Calculated properties

BEEF-vdW on rescaled rev-vdW-DF2 geometries predicts that B in place of one Ir atom 2.2 Å below the stepped Ir(211) surface (B relaxes off the site) (remark: the same calculation in rev-vdW-DF2 missed its lab check on pure metals; metastable, as the impurity lies over 1 eV lower away from the site) has a substitution energy of B for Ir (B referenced to gas-phase BH₃ minus 3/2 H₂, Ir to solid Ir) of 0.08 eV and a segregation energy E_seg with respect to the same type of site at a depth of 4.6 Å (negative if this site is favoured) of -0.64 eV. r2SCAN+rVV10 on rescaled rev-vdW-DF2 geometries gives Ni in place of one Si atom in the top plane of the Si-terminated CoSi2(111) surface (Ni relaxes off the site) (remark: the same calculation in rev-vdW-DF2 missed its lab check on pure metals; the thin clean slab is slightly more stable with its upper planes slid) a formation energy of substitutional Ni with respect to elemental solid Si and ferromagnetic bulk Ni of 0.48 eV and a segregation energy E_seg with respect to the same type of site at a depth of 6.1 Å (negative if this site is favoured) of -0.42 eV. r2SCAN+rVV10 on rescaled rev-vdW-DF2 geometries gives substitutional F at a lattice site 2.2 Å below the stepped Rh(211) surface (remark: the same calculation in rev-vdW-DF2 missed its lab check on pure metals; the slab may have a lower magnetic state) an energy to replace one rhodium atom with fluorine, referred to gaseous HF less half a molecule of H₂ and to solid rhodium of 3.18 eV and a segregation energy E_seg with respect to the same type of site at a depth of 4.5 Å (negative if this site is favoured) of -0.36 eV. rev-vdW-DF2 predicts that a single As-for-Ni substitution 0.2 Å under the mixed Al–Ni termination of NiAl(110) (As moves off-site on relaxation) (remark: this method missed its lab check on pure metals) has an E_f(As_Ni) vs. AsH₃(g) − 3/2 H₂(g) and FM solid Ni of -0.59 eV and a segregation energy E_seg with respect to the same type of site at a depth of 4.2 Å (negative if this site is favoured) of -2.46 eV. RPBE on rescaled rev-vdW-DF2 geometries predicts that a single Br-for-Si substitution 2.5 Å under the mixed Ni–Si termination of NiSi(111) (axes chosen so that b < a < c) (remark: the same calculation in rev-vdW-DF2 missed its lab check on pure metals) has an energy to replace one silicon atom with bromine, referred to gaseous HBr less half a molecule of H₂ and to solid silicon of 3.60 eV and a segregation energy E_seg with respect to the same type of site at a depth of 4.9 Å (negative if this site is favoured) of -0.02 eV. RPBE on rescaled rev-vdW-DF2 geometries gives N in place of one Mo atom 2.1 Å below the Mo(110) surface (N relaxes off the site) (remark: the same calculation in rev-vdW-DF2 missed its lab check on pure metals) a substitution energy of N for Mo (N referenced to gas-phase NH₃ minus 3/2 H₂, Mo to solid Mo) of 2.50 eV and a segregation energy E_seg with respect to the same type of site at a depth of 4.4 Å (negative if this site is favoured) of -0.17 eV. r2SCAN+rVV10 on rescaled rev-vdW-DF2 geometries predicts that substitutional Cu on the Si site 2.3 Å below the Mo/Si-terminated (110) surface of tetragonal MoSi₂ (remark: the same calculation in rev-vdW-DF2 missed its lab check on pure metals) has a substitution energy of Cu for Si relative to bulk Cu and bulk Si of 1.85 eV. rev-vdW-DF2 predicts that As in place of one Si atom 5.1 Å below the Si-terminated C49-TiSi2(021) surface (axes a < c < b) (remark: this method missed its lab check on pure metals; the real surface would probably be partly covered by its own adatoms) has a substitution energy of As for Si (As referenced to gas-phase AsH₃ minus 3/2 H₂, Si to solid Si) of -0.54 eV. r2SCAN+rVV10 on rescaled rev-vdW-DF2 geometries predicts that Zr in place of one Ru atom 4.3 Å below the Al-terminated RuAl(100) surface (remark: the same calculation in rev-vdW-DF2 missed its lab check on pure metals) has a substitution energy of Zr for Ru relative to bulk Zr and bulk Ru of 0.26 eV. rev-vdW-DF2 gives substitutional Ni on one Si site 0.4 Å below the Si-terminated TaSi₂(10-12) surface (remark: this method missed its lab check on pure metals) a formation energy of substitutional Ni with respect to elemental solid Si and ferromagnetic bulk Ni of 1.18 eV and a segregation energy E_seg with respect to the same type of site at a depth of 4.2 Å (negative if this site is favoured) of 0.17 eV. rev-vdW-DF2 predicts that a single nickel atom substituted into the ruthenium lattice 0.7 Å beneath the (10-10) face (remark: this method missed its lab check on pure metals) has a formation energy of substitutional Ni with respect to elemental solid Ru and ferromagnetic bulk Ni of 0.03 eV and a segregation energy E_seg with respect to the same type of site at a depth of 4.6 Å (negative if this site is favoured) of -0.29 eV. rev-vdW-DF2 gives a single W-for-Co substitution 4.1 Å under the mixed Al–Co termination of CoAl(110) (remark: this method missed its lab check on pure metals) an E_f(W_Co) vs. solid W and FM bulk Co of 3.04 eV. RPBE on rescaled rev-vdW-DF2 geometries predicts that a single Mo-for-Rh substitution 0.2 Å under the mixed Al–Rh termination of RhAl(110) (remark: the same calculation in rev-vdW-DF2 missed its lab check on pure metals) has a substitution energy of Mo for Rh relative to bulk Mo and bulk Rh of 2.75 eV and a segregation energy E_seg with respect to the same type of site at a depth of 4.3 Å (negative if this site is favoured) of 0.17 eV. rev-vdW-DF2 predicts that a single hydrogen atom substituted into the copper lattice 4.1 Å beneath the (111) face (H sits at the side of the vacancy, whose formation is included) (remark: this method missed its lab check on pure metals) has a substitution energy (H taken from gaseous ½ H2, Cu returned to solid Cu) of 1.29 eV. BEEF-vdW on rescaled rev-vdW-DF2 geometries gives Ge in place of one Ni atom in the top plane of the Ni-terminated δ-Ni2Si(100) surface (axes b < a < c) (remark: the same calculation in rev-vdW-DF2 missed its lab check on pure metals; the clean slab may be magnetic) an E_f(Ge_Ni) vs. solid Ge and FM bulk Ni of -0.27 eV. BEEF-vdW on rescaled rev-vdW-DF2 geometries predicts that Ga in place of one Mo atom 0.6 Å below the Si-terminated Mo3Si(110) surface (remark: the same calculation in rev-vdW-DF2 missed its lab check on pure metals) has a substitution energy of Ga for Mo (Ga referenced to gas-phase GaH₃ minus 3/2 H₂, Mo to solid Mo) of -0.63 eV and a segregation energy E_seg with respect to the same type of site at a depth of 4.1 Å (negative if this site is favoured) of -0.79 eV.